{"compound": "beta-Si3N4", "space_group": "P63/m", "system": "interstitial Si, net spin 1 μB at charge +3 and 0 μB at charge +2, in a metastable form at charge +2", "method": "r2SCAN", "remark": "one charge would lose its carrier to a band; such values missed their lab check", "effective phonon energy (charge +3, along the +3/+2 configuration coordinate) [meV]": 51, "relaxation energy (charge +2, from the geometry of charge +3) [eV]": 1.19, "Huang Rhys factor (charge +2, from the geometry of charge +3)": 24, "effective phonon energy (charge +2, along the +3/+2 configuration coordinate) [meV]": 44, "emission width at 0 K (electron capture at charge +3) [eV]": 0.66}
{"compound": "Si–O bond cleavage in Si(NH2)3-OSiH3 (silicon oxynitride cluster model) by H2O in aqueous solution", "system": "3 further explicit waters, in pure water, a second alternative to the lowest path found, associative path", "method": "ωB97M-V/C-PCM//B3LYP-D4", "remark": "this method missed its lab check", "Gibbs energy barrier at 25 °C (largest rise from the reactants or any minimum reached first) [kJ/mol]": 88.2}
{"compound": "Ruddlesden-Popper phase Ca3Ti2O7", "system": "unstressed polar Cmc2₁ phase, ideal Ruddlesden-Popper axes with a ≤ b", "method": "r2SCAN+rVV10", "lattice constant a [Å]": 3.824, "lattice constant b [Å]": 3.824, "lattice constant c [Å]": 19.354, "volume per formula unit [Å³]": 141.48}
{"compound": "Sc at the symmetric Σ9 (221)[1-10] tilt GB in Cu (fcc)", "system": "Cu-site substitution, solute areal density 5.21 nm⁻²", "method": "PBEsol + Landauer transport", "remark": "the same calculation in r2SCAN missed its lab check on pure metals' clean boundaries; the solute changed the boundary's structure; may not be converged", "specific resistance added to the clean boundary's [fΩ m²]": 0.239, "specific resistance [fΩ m²]": 0.485, "mean electron reflection probability [%]": 35.7, "Landauer conductance per area [×10¹⁵ S/m²]": 0.7346}
{"compound": "Ru(0001)-(2×2)-O (0.25 ML, hcp sites)", "system": "reaction BuSH → SBu* + H* (by S-H scission, with the H going to the surface's O; BuSH = butanethiol), at a gas pressure of 10 Pa, in a 1.01 nm² simulation cell", "method": "transition-state theory on r2SCAN+rVV10", "remark": "this method missed its lab check on sticking probabilities", "log10 of the prefactor of the reaction from the adsorbed state in s⁻¹ (250 °C)": 13.0, "log10 of the rate constant of the reaction from the adsorbed state in s⁻¹ (250 °C)": 8.9}
{"compound": "Nb adatom on a free-standing 1H-WSe2 monolayer containing a single top-layer Se vacancy", "system": "as-landed position, atom supplied from below", "method": "r2SCAN+rVV10", "Bader charge of Nb [e]": 1.17, "Hirshfeld moment of Nb [μB]": 0.49, "net spin moment [μB]": 1, "shortest Nb-W distance [Å]": 2.37, "shortest Nb-Se distance [Å]": 2.40}
{"compound": "splitting of adsorbed TiF into titanium and fluorine adatoms on the aluminum-terminated (110) face of gamma-phase TiAl", "method": "rev-vdW-DF2", "remark": "this method missed its lab check", "activation barrier from the adsorbed reactant [eV]": 1.03}
{"compound": "short-circuited Pt(111)/wurtzite Al0.67Sc0.33N(0001)/Pt(111) capacitor", "system": "8 cation layers, ordered zigzag chains of the minority cation, mismatch taken up by straining the fcc Pt, abrupt interfaces, no domain walls", "method": "r2SCAN+rVV10", "remark": "this method missed its lab check; includes any change in the interface's bonding", "change in the electron barrier on polarization switching (pointing away from the electrode minus toward it) [eV]": -0.35, "change in the electron barrier on polarization switching (pointing away from the electrode minus toward it, scaled to a thick film) [eV]": -0.34, "effective screening length [Å]": -0.014}
{"compound": "wurtzite AlN alloyed with Ga and Lu at 16.7% and 16.7% of the cation sites, respectively", "system": "unstressed, disorder represented by a single Al32Ga8Lu8N48 quasirandom cell", "method": "r2SCAN", "remark": "the same calculation in r2SCAN+rVV10 missed its lab check", "electromechanical coupling kt² [%]": 8.6}
{"compound": "gas-phase reaction MnF2 → MnF + F", "method": "a collision-limit estimate on r2SCAN-D4//PBE0-D3(BJ)", "remark": "not checked against measurements", "log10 of an upper bound on the high-pressure rate constant in s⁻¹ (200 °C)": -42.6, "log10 of an upper bound on the high-pressure rate constant in s⁻¹ (300 °C)": -32.3, "log10 of an upper bound on the high-pressure rate constant in s⁻¹ (400 °C)": -25.0}
{"compound": "a-InGaZnO4 (6.9 OH/nm²)", "system": "C atom (in C5HF6O2; bonded to H and 2 C) of reacted hexafluoroacetylacetone (enol) (split into C5HF6O2 (on Ga) and H (on O)), coverage = 0.86/nm2", "method": "r2SCAN ΔSCF on r2SCAN+rVV10 geometries", "remark": "its lab check passed, but had no case like this; one small patch, and a learned potential made the glass; the surface is metastable, as it has a lower form; other products may be lower; less sure, as electrons probably drifted into a level that the hole pulls down", "core-level C 1s binding energy (from the vacuum level of the adsorbate-free surface, calibrated to one measured line) [eV]": 290.12}
{"compound": "T-phase (P42/nmc) Hf0.5Zr0.5O2 (112) film with 8 layers of metal ions and vacuum on both sides", "system": "indexing cell: 3.6 × 3.6 × 5.2 Å, cation order: alternating Hf/Zr planes, H2O coverage: 5 per 37 Å² cell on each face", "method": "LDA on r2SCAN+rVV10 geometries", "remark": "not checked against measurements; the film left that phase as it relaxed, and what it became depends on the search", "excess energy per surface area (mean of both faces, relative to the crystal and free H2O at 0 K) [J/m²]": -1.763, "energy relative to the bulk monoclinic (P21/c) phase and free H2O at 0 K [meV per cation]": -419.8}
{"compound": "NH3* + O* → NH2* + OH* on Mo(110)", "method": "harmonic transition-state theory on RPBE//rev-vdW-DF2", "remark": "the barrier may be too low, as DFT didn't follow the whole path", "log10 of the backward rate constant in s⁻¹ (300 °C, per site at unit coverages)": 8.4}
{"compound": "amorphous indium gallium zinc oxide with an atomic ratio of In:Ga:Zn = 3:1:1", "system": "O atom (bonded to 3 In and 1 Zn; 3.76 Å from the defect) at interstitial H (charge +1; as a hydroxyl; nearest metals Zn at 2.5 Å, In at 2.7 Å, Zn at 2.7 Å, In at 2.8 Å and Zn at 2.8 Å)", "method": "HSE06 on r2SCAN geometries", "remark": "such values missed their lab check; a learned potential made the glass; the sign means little, as η is near 1", "quadrupole coupling C_Q of ¹⁷O [MHz]": 2.69}
{"compound": "O vacancy with added NH near the a-HfO2/a-In2O3 interface", "system": "2.0 Å from interface 1 on the amorphous HfO2 side", "method": "HISS", "remark": "one site in one model; a lower structure may be missing; not checked against measurements", "binding energy (positive if bound) relative to a free NH radical (Fermi level at the CBM of amorphous In2O3) [eV]": 3.69}
{"compound": "Si dangling bond (backed by two O and one Si) with added H near the interface of SiO2 on Si0.75Ge0.25(110) strained to Si", "system": "1.4 Å from interface 1 on the amorphous SiO2 side", "method": "HSE06", "remark": "one site in one model; a lower structure may be missing; this method missed its lab check", "passivation reaction energy (negative if exothermic) exchanging atoms with H2 molecules (Fermi level at mid-gap of Si0.75Ge0.25) [eV]": -1.53}
{"compound": "Mo2N", "space_group": "I41/amd", "system": "randomly distributed H_N substitutional defects, 3.1 defects per 100 lattice sites, i.e. 9% of the N sublattice", "method": "r2SCAN on PBEsol geometries", "remark": "the perfect host distorts too; even the perfect host changes shape in PBEsol, so it may not keep this structure", "density of states at the Fermi level [states/(eV atom)]": 0.52}
{"compound": "LiNbO3-type LiO3Ta", "system": "boron replacing oxygen", "method": "r2SCAN with HSE06 band edges", "zero phonon line (hole capture at charge +3) [eV]": 3.29, "relaxation energy (hole capture at charge +3) [eV]": 2.04, "mean phonon energy (hole capture at charge +3) [meV]": 63, "classical barrier to nonradiative capture (hole capture at charge +3) [eV]": 0.19, "emission width at 300 K (hole capture at charge +3) [eV]": 0.92}
{"compound": "antiparallel bilayer of boron phosphide on WS2 sliding from AbA Ba to AbA Cb stacking", "system": "stacking order: bottom → top, anions: uppercase, in-plane lattices: strained to match", "method": "optB86b-vdW", "remark": "not checked against measurements; sensitive to the choice of valence shells", "interlayer binding energy (in AbA Cb stacking) [meV/Å²]": 24.94, "sliding barrier (out of AbA Cb stacking) [meV per unit cell]": 27.91, "sliding barrier per area (out of AbA Cb stacking) [meV/Å²]": 3.166, "sliding barrier (out of AbA Ba stacking) [meV per unit cell]": 0.29, "peak interlayer shear stress (out of AbA Cb stacking) [MPa]": 585}
{"compound": "amorphous indium gallium zinc oxide with an atomic ratio of In:Ga:Zn = 5:1:3", "system": "O atom (bonded to 3 In and 1 Zn; 3.78 Å from the defect) at an O vacancy holding one H (charge +1; as H on metal; the missing O was bonded to 3 In and 1 Zn; nearest metals Zn at 1.6 Å, In at 2.1 Å, In at 2.6 Å, Zn at 3.0 Å and In at 3.0 Å)", "method": "HSE06 on r2SCAN geometries", "remark": "such values missed their lab check; a learned potential made the glass", "quadrupole coupling C_Q of ¹⁷O [MHz]": -1.48}
{"compound": "amorphous silicon oxycarbide with 9% C and no H (modelled as Si42C10O64)", "system": "one CO molecule, at one cell's lowest site, centred 3.07 Å from the nearest atom of the undisturbed glass, closest contact C to O 2.94 Å, at rest", "method": "r2SCAN+rVV10", "remark": "the glass is a bond-switching model; for the intact gas, which may also react with the glass", "harmonic wavenumber of the guest with the glass held still (highest mode) [cm-1]": 2180, "harmonic wavenumber of the guest with the glass held still (2nd highest mode) [cm-1]": 160, "harmonic wavenumber of the guest with the glass held still (3rd highest mode) [cm-1]": 130, "harmonic wavenumber of the guest with the glass held still (4th highest mode) [cm-1]": 90, "harmonic wavenumber of the guest with the glass held still (5th highest mode) [cm-1]": 80, "harmonic wavenumber of the guest with the glass held still (6th highest mode) [cm-1]": 40}
{"compound": "hydroxylated monoclinic HfO2(-111), with 2.3 terminal OH and 2.3 bridging OH per nm²", "system": "C atom (bonded to H, N and 2 C; one of 2 alike) of intact adsorbed SiH3(NiPr2), coverage 0.76 per nm²", "method": "r2SCAN+rVV10", "bond length C-H [Å]": 1.09, "bond length C-N [Å]": 1.49, "shortest bond length C-C [Å]": 1.52, "longest bond length C-C [Å]": 1.53, "height above the adsorbate-free surface's top heavy atom [Å]": 2.4}
{"compound": "gaseous Mg(EtCp)2", "system": "name: bis(ethylcyclopentadienyl)magnesium", "method": "ωB97X-D3(BJ)", "zero-point energy [eV]": 7.698}
{"compound": "hydroxyl-covered wurtzite-type ZnO(0001) bearing 5.6 bridge-bonded OH groups per square nanometer", "system": "surface O atom (bonded to 2 H and Zn; donating 2 H bonds to O; 0.6 Å above the adsorbate-free surface's top heavy atom) beside intact adsorbed MoO2Cl2, coverage = 0.92/nm2", "method": "r2SCAN ΔSCF on r2SCAN+rVV10 geometries", "remark": "its lab check passed, but had no case like this; the slab has an unscreened polarization field; partly dissociated, with a bond stretched by over 18%; the slab's own field lowers the top's lines by roughly 0.2 eV against the substrate's; a bond of the surface opens", "core-level O 1s binding energy (from the vacuum level of the adsorbate-free surface, calibrated to one measured line) [eV]": 536.09, "core-level O 1s binding-energy shift (relative to the substrate's own line) [eV]": 2.81, "initial-state part of the O 1s shift (relative to the substrate's own line) [eV]": 1.00}